compound & case & functional & remark & segregation energy from the same defect in bulk MoSi2 (negative if bound) [eV] \\
\hline
diffusion of the Mo self-interstitial along the coincidence interface of tetragonal MoSi2(110) with N-terminated TiN(111) & 4:9 heterointerface supercell, azimuthal angle 0.1°, misfit strain of 0.9% and 0.6% accommodated in TiN & r²SCAN & this method missed its lab check; an idealized interface & -7.95 \\